When Ga5Ba5Si in P-6m2 is calculated with r²SCAN, the absorption of a small sphere in water (400 to 700 nm) is 14 μm²/μm³ and the absorption of a small sphere in water (700 to 1350 nm) is 4.8 μm²/μm³.
We ran r²SCAN on Pd2MgSi in Pnma and found that its plasma frequency is 4.18 eV, its rms Fermi velocity is 5.38 ×10⁵ m/s, its resistivity times mean free path is 16.0 ×10⁻¹⁶ Ω m², its lowest plasma frequency is 4.06 eV, its highest plasma frequency is 4.29 eV and its resistivity times mean free path along best axis is 15.0 ×10⁻¹⁶ Ω m².
We ran r²SCAN on Pd3Ag in Cmmm and found that its colour CIELAB (L*) is 84, its colour CIELAB (a*) is 0.00, its colour CIELAB (b*) is 4 and its colour CIELAB (C*) is 4.
When Y3As2Se in Immm is calculated with r²SCAN, the interband ε2 (3 eV) is 8.0 and the interband ε2 (5 eV) is 8.9.
When Y2Te3 in C2/m is calculated with r2SCAN+rVV10, the shear modulus is 24.2 GPa, the Young's modulus is 59.5 GPa, the Poisson ratio is 0.23, the density is 5.39 g/cm³, the hydrostatic bulk modulus is 36.6 GPa and the universal anisotropy index is 0.33.
We ran r2SCAN+rVV10 on W2MoSe2S4 in P3m1 and found that its electrons per atom (filled shells, S 3p) is 4.3 and its band centre from the valence band top (filled shells, S 3p) is -4.14 eV.
We ran r2SCAN+rVV10 shifted to the HSE06 gap on HfPm3Na3S8 in R-3m (remark: 4f levels left out) and found that its computed onset above band gap is 0.70 eV, its onset of direct absorption at 10 per μm is 3.58 eV, its direct absorption at 589 nm is 0.00 per μm and its efficiency of an ideal solar cell 0.5 μm thick by direct absorption is 2.8 %.
We ran r²SCAN on V2OsRbO8 in C2/m and found that its formation energy is -2.1 eV per atom.
When WCaSr2N4 in Pmn21 is calculated with r2SCAN shifted to the HSE06 gap, the onset of direct absorption at 1 per μm is 3.53 eV, the computed onset above band gap is 0.41 eV, the onset of direct absorption at 10 per μm is 3.99 eV, the direct absorption at 589 nm is 0.00 per μm and the efficiency of an ideal solar cell 0.5 μm thick by direct absorption is 1.1 %.
When HfNi4Zn in F-43m is calculated with r²SCAN, the absorption of a small sphere in water (400 to 700 nm) is 17 μm²/μm³ and the absorption of a small sphere in water (700 to 1350 nm) is 3.7 μm²/μm³.
When HgCsGeSe3 in C2/m is calculated with HSE, the computed band gap is 2.1 eV.
When GaCo2Pr in P2/m is calculated with r²SCAN, the nearest neighbours (Co–Ga) is 2.42 Å and the nearest neighbours (Pr–Co) is 3.03 Å.